First-principles data

Calculations on gaseous Ti(MeCp)Cl3 (name: trichloro(methylcyclopentadienyl)titanium) with G0W0@ωB97X-D3(BJ)//ωB97X-D3(BJ) (remark: not checked against measurements) yield a binding energy of occupied level 19 (counted from the highest, with levels of like energy grouped) of 24.1 eV, a binding energy of occupied level 20 (counted from the highest, with levels of like energy grouped) of 24.2 eV, a binding energy of occupied level 21 (counted from the highest, with levels of like energy grouped) of 24.6 eV and a binding energy of occupied level 22 (counted from the highest, with levels of like energy grouped) of 28.2 eV.
With G0W0@ωB97X-D3(BJ)//ωB97X-D3(BJ), we obtain for gaseous Ir(MeCp)(C2H4)2 (name: bis(ethylene)(methylcyclopentadienyl)iridium) (remark: not checked against measurements) a binding energy of occupied level 19 (counted from the highest, with levels of like energy grouped) of 15.8 eV, a binding energy of occupied level 20 (counted from the highest, with levels of like energy grouped) of 17.1 eV, a binding energy of occupied level 21 (counted from the highest, with levels of like energy grouped) of 17.9 eV, a binding energy of occupied level 22 (counted from the highest, with levels of like energy grouped) of 18.3 eV, a binding energy of occupied level 23 (counted from the highest, with levels of like energy grouped) of 18.6 eV and a binding energy of occupied level 24 (counted from the highest, with levels of like energy grouped) of 19.0 eV.